DFT results

r²SCAN predicts that chromium replacing gold at the intrinsic stacking fault on the (111) plane in gold (Au) (Fm$\bar{3}$m) (remark: this method missed its lab check) has a change in fault energy per 1% of sites, estimated for a dilute random solid solution of 1.5 mJ/m².

HISS + transition-state theory with a kT/h prefactor gives near-interfacial V_O in an amorphous HfO$_2$/In$_2$O$_3$ bilayer, both layers amorphous (2.0 Å into the amorphous HfO2 from interface 1, total charge 0, reaction: the O vacancy + H2 → 2 H on its cations) (remark: one path at one site in one model; the H2 is bound to the site; more than one step, with one saddle converged; not checked against measurements) a log10(k$_{reverse}$ [s⁻¹]) at 125 °C, incl. ZPE of -5.0 and a log10(k$_{reverse}$ [s⁻¹]) at 400 °C, incl. ZPE of 2.6.

rev-vdW-DF2//r²SCAN+rVV10 gives the reaction GeH3SiH3(g) → GeH3* + SiH3* (dissociative adsorption; the two halves go to opposite ends of two neighbouring dimers) at whichever two nearby dimer atoms give the lowest path (bare Si and bare Si) on bare Si(001)-2×1 surface (A = 2.36 nm² per surface cell) (remark: r2SCAN+rVV10 missed its lab check on barriers; other bonds change too) an energy barrier measured from the adsorbed state of 0.45 eV, a transition state energy with respect to the isolated reactants of -0.23 eV, a barrier for the reverse reaction of 2.85 eV and an overall energy barrier (largest rise from any state to a later one) of 0.45 eV.

rev-vdW-DF2//r²SCAN+rVV10 gives the reaction O-H* + (O)2Hf(NEtMe)2* → (O)3Hf(NEtMe)* + HNEtMe (later ligand exchange; following O-H* + Hf(NEtMe)4 → O-Hf(NEtMe)3* + HNEtMe and then O-H* + O-Hf(NEtMe)3* → (O)2Hf(NEtMe)2* + HNEtMe; the grafted Hf is bonded to three O of the surface) on hydroxylated monoclinic-phase HfO$_2$ (001), bridging OH site density 7.6 per nm² (A = 1.06 nm² per surface cell) (remark: not checked against measurements; may be largely strain) an overall reaction energy, products separated of 0.59 eV, a reaction energy with products still adsorbed of -0.55 eV and a desorption energy of the gas-phase product of 1.14 eV.

HSE06-D3(BJ)//r²SCAN+rVV10 gives the reaction Ru(tmm)(CO)3 → Ru(tmm)(CO)2* + CO (Ru(tmm)(CO)3 = tricarbonyl(trimethylenemethane)ruthenium) at a full inhibitor layer of trimethoxy(propyl)silane (bound by Si(nPr)(OMe)3 + H* → SiC5H13O2* + CH4O; 2.3 per nm²), less one molecule per cell, on monoclinic ZrO$_2$($\bar{1}$11), hydroxylated (4.5 bridging OH per nm²) (A = 1.33 nm² per cell) (remark: not checked against measurements) a TS energy relative to separated reactants of 0.72 eV, a reaction barrier from the adsorbed state of 1.89 eV, a shift of the transition-state energy by the inhibitor, inhibited less uninhibited surface, each at its best site of 0.01 eV, an adsorbed-product state energy with respect to the isolated reactants of 0.64 eV and a ΔE$_r$ for non-interacting reactants going to non-interacting products of 0.65 eV.

LAK on r²SCAN geometries gives gallium-doped SiGe (F-43m) with a dopant concentration of 3.7×10²⁰ atoms/cm³ (1.56% of the germanium replaced) (ordered alloy, periodically repeated neutral dopants, lattice constants fixed at the undoped r2SCAN values, no SOC) (remark: the same calculation in HSE06 missed its lab check) a hole optical mass of 0.319 mₑ and a plasma energy E$_p$ without background dielectric screening of 1.26 eV.

r²SCAN predicts that Y,Ce-codoped polar orthorhombic (Pca2_1) ZrO$_2$ with Y on 6.25% and Ce on 3.12% of the cation sites and compensating vacancies on 1.56% of the O sites (stress-free, one Zr$_{29}$Y$_2$CeO$_{63}$ SQS, monodomain, 1 = long axis, 3 = polarization direction with fluorite as the nonpolar reference) (remark: not checked against measurements) has an e$_{33}$ of -1.28 C/m2, an e$_{31}$ of -1.43 C/m2, an e$_{32}$ of -1.74 C/m2, an e$_{15}$ of -0.18 C/m2 and an e$_{24}$ of 0.72 C/m2.

DD-PBE0 on HSE06 geometries gives In substituting for Si in 4H-silicon carbide (4H polytype, charge 0, spin 1/2, on the hexagonal site of Si, about C1 symmetry, nucleus: In with 4 C at 2.10 to 2.18 Å, part of the defect, 2.18 Å from the atom with the most spin) an indium-115 quadrupole coupling constant eQV_zz/h of 302 MHz and a site spin magnetisation (Voronoi-cell integration) of 0.042 electrons.

PBE0-D3(BJ)//ωB97X-D3(BJ) gives the gas-phase dissociation Sn(O)Me2 → SnMe2 + O (remark: not checked against measurements) a BDE(0 K) of 3.55 eV.

scalar-relativistic r²SCAN gives an isolated neutral Na–Zn atom pair (lowest state found, V(r)/(Z_1Z_2e²/4πε_0r)) (remark: not checked against measurements) a screening function at r = 0.45 Å of 0.0845, a screening function at r = 0.5 Å of 0.0690, a screening function at r = 0.6 Å of 0.0476, a screening function at r = 0.7 Å of 0.0341, a screening function at r = 0.8 Å of 0.0241 and a screening function at r = 0.9 Å of 0.0165.

rev-vdW-DF2//r²SCAN+rVV10 predicts that CO$_2$ on the hydroxylated (0001) surface of hexagonal La$_2$O$_3$ carrying 10.0 OH groups per nm² (not dissociated, surface concentration 0.83E14 cm-2) (remark: not checked against measurements; one of several forms of this termination; the surface is metastable, as it has a lower form; a bond of the surface opens) has an adsorbate binding energy E$_b$ (more negative = stronger binding) of -1.25 eV.

r²SCAN gives W substituting for Ca in calcium fluoride (CaF$_2$) (Fm$\bar{3}$m) a W–F nearest-neighbour bond length for charge +1 of 2.11 Å, a displacement of W from the lattice site in charge state +1 of 0.00 Å, a W–F nearest-neighbour bond length for charge 0 of 2.29 Å and a displacement of W from the lattice site in charge state 0 of 0.00 Å.